- monoclinic HgAg$_2$SiTeSe$_3$(010) (space group Cm): r2SCAN+rVV10 E$_{ads}$ of intact H$_2$S with the calculation's own functional -0.74 eV